Relaxed structures from a DFT study of Ga on As's site near the interface of Al2O3 on In0.5Ga0.5As(110)

They can include metastable forms and reference structures, such as a clean host or a free molecule. Learned potentials proposed many of the starting structures, and made any amorphous part.

A periodic cell (Al120As107Ga61H8In48O180, charge +1, net moment 1 μB), relaxed in HSE06:
524
Lattice="11.849 12.4576 0 -11.849 12.4576 0 0.4713 -0.3127 30.4117" pbc="T T T"
As 1.636 4.1 0.146
As 1.613 16.554 0.149
As -4.503 8.24 0.168
As 1.606 8.194 0.192
As 7.347 8.253 0.174
As 1.608 20.66 0.187
As -10.232 12.407 0.317
As 1.586 12.392 0.33
As -4.026 16.599 0.445
As 7.821 16.572 0.416
Ga 3.081 6.159 0.489
Ga 3.067 18.609 0.479
Ga 9.082 14.345 0.623
Ga -2.779 14.36 0.649
Ga -2.961 6.438 0.654
Ga -2.924 10.013 0.716
Ga 8.927 10.031 0.709
Ga -2.954 18.917 0.665
Ga -9.133 10.264 0.831
Ga 2.702 10.262 0.84
As -4.105 12.268 0.825
As 7.74 12.272 0.819
Ga -9.108 14.52 0.872
Ga 2.705 14.51 0.879
H -3.287 12.281 2.103
H 8.548 12.288 2.104
In 0.208 4.091 2.352
In 0.253 8.178 2.437
In 0.198 16.552 2.36
In 0.26 20.646 2.436
In -5.806 8.166 2.452
In 6.047 8.172 2.459
In 0.135 12.311 2.511
In -5.745 16.583 2.49
In 6.097 16.571 2.465
In 0.147 24.773 2.493
As -1.369 1.991 2.619
As 4.428 6.124 2.578
As -1.425 6.157 2.552
As -7.454 10.213 2.615
As -1.424 10.195 2.64
As 4.389 10.21 2.616
As -7.396 14.53 2.617
As -1.375 14.451 2.641
As 4.437 14.526 2.608
As -1.42 18.628 2.562
As 4.425 18.576 2.562
As -1.419 22.661 2.635
In -6.017 12.35 2.682
In 5.821 12.35 2.672
As 1.676 4.052 4.569
Ga -2.842 6.115 4.617
As -4.247 8.171 4.578
As 1.718 8.152 4.612
As 7.604 8.178 4.586
Ga -2.883 10.242 4.648
Ga 8.968 10.248 4.645
As -10.142 12.33 4.619
As 1.702 12.33 4.627
As 7.572 12.334 4.648
Ga -2.872 14.409 4.647
Ga 8.977 14.406 4.621
As -4.209 16.499 4.612
As 1.67 16.512 4.57
As 7.634 16.493 4.59
Ga 3.107 18.543 4.64
Ga -2.838 18.582 4.626
As 1.723 20.614 4.611
Ga 3.109 6.086 4.653
Ga -8.794 10.24 4.7
Ga 3.046 10.239 4.699
As -4.271 12.333 4.66
Ga -8.802 14.442 4.681
Ga 3.04 14.443 4.678
In 0.087 20.62 6.65
As -1.502 1.925 6.686
In 0.088 4.008 6.654
As -1.505 6.082 6.7
As 4.439 6.072 6.728
In -5.821 8.149 6.679
In 0.083 8.156 6.651
In 6.027 8.15 6.687
As -7.404 10.236 6.74
As -1.503 10.242 6.696
As 4.436 10.232 6.737
In 0.093 12.317 6.69
In 6.009 12.323 6.746
As -7.427 14.4 6.743
As -1.505 14.387 6.717
As 4.415 14.401 6.739
In -5.81 16.465 6.697
In 0.082 16.47 6.655
In 6.031 16.464 6.675
As -1.504 18.548 6.709
As 4.436 18.533 6.714
As -1.505 22.703 6.698
In 0.1 24.771 6.687
In -5.828 12.325 6.764
As 1.668 8.132 8.737
Ga 3.029 18.522 8.748
As 1.669 20.605 8.737
As 1.656 3.987 8.767
Ga -2.873 6.056 8.773
Ga 3.038 6.057 8.766
As -4.228 8.139 8.764
As 7.612 8.142 8.778
Ga -8.803 10.215 8.783
Ga -2.869 10.222 8.758
Ga 3.034 10.208 8.778
Ga 8.974 10.222 8.76
As -10.177 12.29 8.786
As -4.232 12.301 8.829
As 1.67 12.291 8.781
As 7.603 12.297 8.811
Ga -8.82 14.375 8.8
Ga -2.861 14.371 8.801
Ga 3.015 14.382 8.793
Ga 8.977 14.362 8.751
As -4.23 16.442 8.789
As 7.612 16.435 8.766
As 1.648 16.453 8.765
Ga -2.87 18.525 8.785
As -1.511 1.877 10.825
As 4.423 6.036 10.816
In -5.837 8.121 10.831
In 0.079 8.115 10.812
As -7.411 10.204 10.833
As -1.509 10.198 10.816
As 4.416 10.183 10.83
In 5.983 16.411 10.817
As 4.424 18.506 10.786
In 0.083 20.596 10.817
As -1.536 22.664 10.834
In 0.088 3.952 10.874
As -1.512 6.028 10.859
In 6.011 8.111 10.855
In -5.85 12.3 10.892
In 0.088 12.28 10.869
In 5.962 12.288 10.854
As -7.454 14.357 10.873
As -1.515 14.354 10.892
As 4.375 14.356 10.872
In -5.842 16.412 10.854
In 0.076 16.429 10.869
As -1.513 18.513 10.866
In 0.099 24.717 10.885
Ga -2.953 10.215 12.817
Ga 8.857 10.222 12.839
Ga 8.911 14.303 12.839
Ga 3.07 18.5 12.834
As 1.723 3.93 12.946
Ga -2.964 6.004 12.871
Ga 3.081 6.013 12.876
As -4.28 8.097 12.936
As 1.687 8.079 12.872
Ga 3.071 10.147 12.896
Ga -8.706 10.173 12.931
As 1.714 12.23 12.938
As 1.706 16.432 12.931
As 7.536 16.387 12.932
Ga -2.933 18.468 12.906
As 1.716 20.582 12.86
As 7.551 8.09 12.975
As -10.115 12.226 12.954
As -4.295 12.274 12.987
As 7.476 12.277 12.979
Ga -8.745 14.298 12.995
Ga -2.901 14.331 12.966
Ga 3.042 14.339 12.975
As -4.295 16.407 12.966
As -1.378 1.865 14.803
In -0.059 8.115 14.808
As -1.601 10.178 14.831
In -0.039 20.569 14.788
As -1.575 22.653 14.814
As -1.579 5.996 14.934
In 0.013 12.212 14.915
As -1.531 18.449 14.936
In 0.118 4.034 15.011
As 4.292 5.983 15.028
As 4.399 10.102 14.998
As -7.337 10.175 15.021
In 11.947 12.181 14.993
As -1.402 14.362 14.966
In 0.146 16.437 15.025
In 5.919 16.424 15.015
As 4.322 18.5 14.958
In -5.842 8.049 15.052
In 5.977 8.016 15.101
As -7.298 14.248 15.052
As 4.381 14.335 15.116
In -5.866 16.402 15.086
In 5.988 12.219 15.192
In -5.599 12.246 15.293
Ga 8.864 14.014 16.538
Ga 2.426 6.226 16.72
Ga -9.072 9.824 16.744
Ga 2.53 18.731 16.673
Ga 2.699 9.876 16.769
Ga -2.883 10.205 16.932
Ga 8.965 10.204 16.872
As -3.963 16.241 16.949
As 7.826 16.255 16.92
Ga -2.848 5.997 17.047
As -10.04 12.098 16.988
As 1.657 12.172 16.983
Ga -8.81 14.208 16.985
Ga 2.789 14.371 17.028
Ga -2.862 18.433 17.02
As 1.003 8.142 17.109
As 1.051 20.593 17.068
As -4.283 8.013 17.209
As 7.599 8.036 17.211
Ga 1.547 3.688 17.282
As 7.552 12.203 17.326
Ga -2.331 14.2 17.259
As 1.441 16.558 17.318
As -4.038 12.349 17.425
H -8.312 9.396 18.17
H 3.482 9.434 18.199
H 7.039 16.056 18.191
H -4.735 16.294 18.245
O 3.523 6.642 18.261
O -1.477 9.967 18.304
O 3.538 19.092 18.253
O -1.505 22.696 18.293
O -1.164 15.242 18.455
O 0.234 3.384 18.722
O -1.9 18.014 18.822
O -1.911 5.554 18.926
O 3.393 13.926 18.914
O -1.358 12.907 19.041
O 10.69 13.277 18.985
O -8.249 13.831 18.983
Al -0.59 16.843 19.037
O -6.767 16.586 19.145
O 4.97 16.572 19.146
Al -0.817 11.328 19.211
Al 11.011 11.613 19.224
Al 3.894 8.021 19.345
Al -9.621 12.6 19.344
Al 2.116 12.602 19.329
Al 3.939 5.399 19.392
Al 3.801 17.83 19.419
Al 3.844 20.464 19.355
Al -0.482 4.744 19.511
O -6.585 9.094 19.599
O 5.297 9.134 19.567
Al -4.797 8.492 19.655
Al 7.119 8.546 19.658
O -3.771 9.911 19.69
O 8.109 9.988 19.727
Al -2.035 21.727 19.711
Al -2.092 9.13 19.758
O 0.826 11.179 19.796
O -2.975 20.243 19.849
O 0.802 23.743 19.798
O -3.08 7.7 19.905
Al -0.381 2.034 19.951
Al -0.706 14.266 19.951
Al -7.736 15.206 19.967
Al 3.994 15.196 19.995
O 2.852 4.2 20.145
O -5.549 11.612 20.108
O 6.327 11.656 20.128
O -8.592 11.238 20.207
O 3.267 11.274 20.207
O 2.773 16.612 20.225
Al -2.801 18.6 20.234
O 1.305 1.389 20.335
Al -2.914 6.073 20.309
O 2.319 8.376 20.317
O 1.098 13.838 20.268
O 2.281 20.874 20.285
O 4.643 6.689 20.382
Al -6.933 10.628 20.403
Al 4.943 10.663 20.386
Al 6.196 16.53 20.43
Al -5.525 16.564 20.425
O 0.719 18.245 20.434
O 4.524 19.115 20.422
O -4.536 5.419 20.536
O 0.714 5.739 20.47
Al 1.956 10.112 20.549
O -5.822 14.843 20.479
O 5.927 14.813 20.458
O -4.446 17.955 20.511
Al 1.883 22.595 20.519
O -0.553 8.539 20.704
O -0.905 16.099 20.709
O -0.511 21.143 20.654
O -1.123 3.635 20.773
O -1.746 10.748 20.774
O 10.114 10.914 20.779
Al -3.738 11.238 20.773
Al -5.519 13.188 20.78
Al 0.845 7.473 20.944
Al 8.151 11.273 20.866
Al 6.347 13.207 20.851
Al 0.805 19.933 20.885
O -3.788 13.021 21.131
O 8.093 13.071 21.142
O -5.121 7.985 21.429
O 6.804 8.062 21.435
Al 1.81 4.659 21.487
Al 1.65 17.147 21.484
Al 5.965 6.468 21.566
Al 5.854 18.875 21.579
O -1.043 1.269 21.692
O -1.183 13.695 21.688
O 3.522 14.656 21.679
O -8.197 14.787 21.698
Al 2.005 1.846 21.848
Al 1.83 14.304 21.795
O -2.026 5.974 21.901
O -6.363 17.109 21.889
O 5.359 17.066 21.889
O -1.982 18.471 21.853
Al -0.633 9.982 21.984
Al -0.624 22.515 21.974
O 5.008 10.214 22.131
O -6.633 12.919 22.071
O 5.189 12.909 22.086
O 1.229 9.954 22.157
O -6.836 10.223 22.16
Al -2.834 13.928 22.243
Al 9.138 13.912 22.219
Al -1.612 16.731 22.215
O 1.238 22.493 22.163
Al -1.709 4.245 22.329
O -4.061 10.518 22.408
O 1.198 3.274 22.468
O 7.799 10.623 22.498
O 1.122 15.723 22.511
Al -5.358 9.286 22.589
Al 6.534 9.361 22.613
O -3.082 15.668 22.604
O 2.703 5.509 22.711
O 0.612 7.102 22.727
O 8.741 15.609 22.669
O 2.599 17.958 22.731
O 0.581 19.64 22.711
Al -0.241 0.475 23.025
Al -1.182 7.196 23.013
O -10.302 13.014 22.977
O 1.404 13.018 22.967
Al -6.957 14.497 23.011
Al 4.783 14.463 23.019
Al -1.201 19.704 23
O 5.205 6.709 23.134
Al -0.395 12.927 23.065
O -1.39 8.917 23.198
Al 4.722 11.633 23.234
O 5.157 19.119 23.165
O -1.405 21.436 23.169
Al 4.417 5.113 23.348
O -0.774 11.276 23.3
O 11.109 11.329 23.318
Al -7.06 11.658 23.262
Al 4.288 17.548 23.345
O -0.671 4.422 23.726
Al 1.97 9.692 23.738
O -2.872 12.937 23.714
O -0.716 16.911 23.712
Al 1.984 22.199 23.733
O 9.018 13.004 23.756
Al 2.017 6.658 23.935
O 2.909 8.226 23.854
O 6.398 14.424 23.915
O -5.337 14.471 23.874
Al 1.956 19.156 23.915
O 2.898 20.712 23.862
Al -3.86 11.432 23.954
O 4.261 15.927 24.047
O 3.202 10.923 24.141
Al 7.931 11.57 24.132
Al 7.576 15.712 24.15
Al -4.217 15.824 24.114
O -7.485 15.954 24.056
O -5.689 8.759 24.212
O 6.169 8.783 24.216
O -8.622 10.982 24.161
O -5.555 11.742 24.189
O 6.187 11.696 24.185
O 4.053 13.227 24.18
O -7.679 13.263 24.191
O -0.51 1.63 24.335
Al 0.575 3.083 24.277
Al 0.457 15.519 24.292
Al 4.562 7.73 24.4
O -0.664 14.073 24.369
Al 4.526 20.159 24.422
Al -9.418 13.077 24.525
Al 2.311 13.095 24.503
O -1.687 6.738 24.627
Al -1.114 10.08 24.607
O -1.712 19.246 24.615
Al -1.123 22.579 24.603
O 6.95 17.196 24.662
O -4.916 17.263 24.659
O 2.151 2.317 24.926
O 3.653 6.078 24.908
O 0.705 9.719 24.927
O 3.594 18.538 24.917
O 0.714 22.219 24.925
O -2.959 10.322 24.96
O 8.885 10.356 24.982
O 2.047 14.765 24.965
Al -2.335 13.787 25.234
Al 9.746 13.876 25.156
Al -0.571 5.375 25.273
Al 5.871 13.088 25.31
Al -5.824 13.167 25.281
Al -0.608 17.86 25.253
O 0.949 6.431 25.399
O -3.008 15.43 25.354
O 8.856 15.385 25.355
O 0.909 18.917 25.391
Al -8.082 15.326 25.585
Al 3.679 15.312 25.588
O 0.307 3.883 25.851
Al -5.278 8.517 25.924
Al 6.566 8.546 25.93
O 7.592 12.8 25.919
O 0.235 16.36 25.852
Al -8.497 11.081 26.006
Al 3.304 11.077 25.971
O 2.042 12.311 26.046
O -4.103 12.973 25.954
O -4.304 7.019 26.07
O -7.014 8.206 26.143
O 4.829 8.226 26.133
O -9.739 12.338 26.075
O -4.31 19.51 26.082
Al -2.562 19.545 26.149
Al -2.556 7.046 26.154
O -6.883 11.514 26.31
O 4.905 11.533 26.327
Al -4.977 17.813 26.297
Al 6.862 17.777 26.281
O -1.065 10.339 26.382
O -6.79 14.315 26.355
O 4.955 14.292 26.362
O -1.06 22.816 26.39
Al 3.812 5.672 26.646
Al 3.786 18.12 26.647
O 3.031 4.044 26.744
O 2.982 16.505 26.746
O -1.647 18.156 26.746
O -1.623 5.665 26.753
O 2.522 9.757 26.829
Al 0.657 9.976 26.784
Al -2.849 10.124 26.786
Al 8.995 10.141 26.791
O 10.145 13.887 26.842
O 2.539 22.221 26.835
Al 0.667 22.448 26.775
O -4.691 9.838 26.928
O 7.135 9.862 26.943
O -1.757 13.911 26.883
O 5.397 5.488 27.086
Al 8.994 15.515 27.148
O 5.38 17.918 27.056
Al 1.191 19.321 27.143
Al 1.2 6.85 27.156
Al -2.854 15.551 27.157
Al 1.31 16.172 27.248
Al 1.365 3.706 27.27
O -2.386 8.388 27.275
O -2.393 20.872 27.283
O 2.915 7.008 27.436
O 2.907 19.471 27.439
Al 3.74 8.613 27.515
O -4.105 16.803 27.489
O 7.743 16.773 27.476
Al 3.75 21.069 27.523
O 0.311 8.303 27.588
O 0.313 20.779 27.584
Al -6.062 10.77 27.691
Al 5.745 10.772 27.7
Al -3.897 12.838 27.718
Al 7.874 12.787 27.666
O 0.977 2.011 27.82
Al 1.748 12.817 27.827
O 0.938 14.472 27.81
Al -10.053 12.813 27.861
O 0.745 17.775 27.946
O 0.76 5.299 27.955
O -2.759 11.496 27.973
O 0.498 11.49 27.963
O 9.073 11.511 27.97
O 0.516 23.963 27.955
Al -6.854 13.704 28.098
Al 4.933 13.696 28.107
Al -0.733 1.877 28.227
Al -0.764 14.352 28.249
O 8.035 14.435 28.202
O -1.435 3.518 28.293
Al -0.978 5.222 28.343
O -5.531 12.369 28.295
O 6.257 12.362 28.323
O -8.417 13.041 28.286
O 3.369 13.035 28.296
O -3.793 14.485 28.268
O -1.437 16.007 28.307
Al -0.99 17.711 28.334
O -7.091 9.627 28.477
O 4.732 9.619 28.487
Al -1.179 8.267 28.619
Al -1.175 20.746 28.615
Al -1.121 11.503 28.793
Al 10.726 11.511 28.759
Al 6.965 15.769 28.834
Al -4.879 15.81 28.86
O -6.396 15.065 29.036
O 5.439 15.052 29.026
O -1.337 6.614 29.339
O -1.34 19.097 29.341
O -1.273 9.826 29.483
O -1.155 13.196 29.501
O 10.704 13.195 29.483
O -1.272 22.305 29.477
H 4.622 5.86 29.748
H 4.602 18.306 29.731
